Computed values

HSE06 run on RuInF6 (space group R-3m) (remark: not the ground state) finished: formation energy = -1.91 eV per atom
PET-MAD-S 1.6 (machine-learned potential) run on trigonal RaSb₂O₆ (space group P3̄1m) finished: elastic constant C44 = 42.73 GPa, Poisson's ratio (Hill average) = 0.289, longitudinal speed of sound in a polycrystal = 4.769 km/s, transverse speed of sound in a polycrystal = 2.599 km/s, elastic Debye temperature = 339.3 K
r2SCAN run on CsCl-type InPd finished: density of states within about 0.2 eV of the Fermi level = 0.310 states/eV per atom, mean Fermi velocity = 11.15 10⁵ m/s
r2SCAN+D3(BJ) run on C24H28N2O4 (space group C2/c) finished: shortest distance from H to its first shell of neighbours = 1.022 Å, longest distance from H to its first shell of neighbours = 1.092 Å